DFT results

crystal  case  method  remark  ECN of cation layer 7 from the higher-vacuum-level face
a free-standing (100) film of 7 cation layers cut from monoclinic (P21/c) Hf0.5Zr0.5O2  Hf and Zr in alternate planes, bare  r2SCAN+rVV10  not checked against measurements  4.7